With r2SCAN on HSE06 geometries, we obtain for a defect pair of an O interstitial and Ge substituting for Y in C-type yttrium(III) oxide (charge +2, spin 1/2, on the Y site with 6 O at a mean 2.28 Å, about C1 symmetry, nucleus: Ge with 5 O at 1.80 to 1.97 Å, part of the defect, 3.09 Å from the atom with the most spin) an e²qQ/h of ⁷³Ge of -29.6 MHz and a local spin population from Voronoi analysis of -0.004 electrons.

Calculations on F on O's site next to F on O's site in α-quartz GeO2 (P3121) (charge -1, spin 1/2, about C1 symmetry, nucleus: Ge with 2 O at 1.82 Å, 1 F at 1.83 Å and 1 Ge at 2.67 Å, with the most spin) with DFT-HSE06 (remark: this charge is never the stable one) yield an e²qQ/h of ⁷³Ge of 58.0 MHz, a η_EFG of 0.55, a local spin population from Voronoi analysis of 0.294 electrons, a s-projected spin magnetization within the atom's PAW sphere of 0.184 electrons, a p contribution to the site's PAW-sphere spin magnetisation of 0.069 electrons and a d-orbital spin population in the atom's PAW sphere of 0.002 electrons.

With DD-PBE0 on HSE06 geometries, we obtain for a defect pair of Ge substituting for Si and B substituting for C in 4H-carborundum (4H polytype, charge 0, spin 1/2, on the hexagonal site of Si and the quasi-cubic site of C, about C1 symmetry, nucleus: Ge with 3 C at 1.94 to 1.99 Å and 1 B at 2.01 Å, part of the defect, 2.01 Å from the atom with the most spin) an e²qQ/h of ⁷³Ge of -22.7 MHz and a local spin population from Voronoi analysis of 0.063 electrons.

Calculations on a defect pair of Mg substituting for Si and Ge substituting for Si in alpha-quartz silicon(IV) oxide (charge -1, spin 1/2, about C1 symmetry, nucleus: Ge with 4 O at 1.73 to 1.74 Å, part of the defect, 1.74 Å from the atom with the most spin) with DD-PBE0 on HSE06 geometries (remark: HSE06, which gave the structure, may spread the hole too far) yield an e²qQ/h of ⁷³Ge of 17.5 MHz and a local spin population from Voronoi analysis of -0.007 electrons.

With DD-PBE0 on HSE06 geometries, we obtain for Cl on O's site next to Ge on Al's site in alpha-Al2O3 (R-3c) (charge +1, spin 1/2, about C1 symmetry, nucleus: Ge with 5 O at 1.83 to 2.21 Å and 1 Cl at 2.38 Å, part of the defect and with the most spin) (remark: this charge is never the stable one) an e²qQ/h of ⁷³Ge of 37.6 MHz and a local spin population from Voronoi analysis of 0.391 electrons.

Calculations on a defect pair of Ge substituting for Zr and C substituting for O in monoclinic zirconium oxide (No. 14) (charge -1, spin 1/2, on the O site with 4 Zr at a mean 2.21 Å, about C1 symmetry, nucleus: Ge with 3 O at 1.81 to 1.87 Å and 1 C at 1.91 Å, part of the defect, 1.91 Å from the atom with the most spin) with DFT-HSE06 (remark: this charge is never the stable one) yield an e²qQ/h of ⁷³Ge of 79.8 MHz, a η_EFG of 0.33, a local spin population from Voronoi analysis of -0.003 electrons, a s-projected spin magnetization within the atom's PAW sphere of -0.009 electrons, a p contribution to the site's PAW-sphere spin magnetisation of -0.005 electrons and a d-orbital spin population in the atom's PAW sphere of 0.006 electrons.

Calculations on a defect pair of Ge substituting for Ga and Ca substituting for Ga in wurtzite gallium mononitride (charge +1, spin 1/2, about C1 symmetry, nucleus: Ge with 4 N at 1.83 to 1.89 Å, part of the defect, 4.92 Å from the atom with the most spin) with DFT-HSE06 yield an e²qQ/h of ⁷³Ge of 15.8 MHz, a η_EFG of 0.14 and a local spin population from Voronoi analysis of 0.000 electrons.